DFT results

compound, space group, theory, DOS(EF) [per eV per atom]
PdAsTe4, P2/m, r2SCAN+rVV10, 0.53